Calculations on the (331) Heusler SnMnPd2 surface with r²SCAN yield a specific surface energy of 1.2 J m-2. Calculations on the (011) surface of Mg4NiPb (Immm) (no spin) with r²SCAN yield a specific surface energy of 0.5 J m-2. With r²SCAN, we obtain for the (100) monoclinic In3Au4Li2 surface (No. 12) a specific surface energy of 0.6 J m-2. Calculations on the (1-31) surface of CeHf7O16 (P-1) with r²SCAN yield a specific surface energy of 1.3 J m-2. With r²SCAN, we obtain for the (11-20) CaCu5-type Ni5Th surface a specific surface energy of 2.2 J m-2. Calculations on the (10-10) hexagonal Ti4CdN3 surface (No. 194) with LDA yield a specific surface energy of 2.1 J m-2. Calculations on the (11-20) surface of Co2AlGe2 (P-3m1) (no spin) with r²SCAN yield a specific surface energy of 1.4 J m-2. With r²SCAN, we obtain for the (40-1) monoclinic TaLu12Sb3O28 surface (No. 12) a specific surface energy of 1.2 J m-2.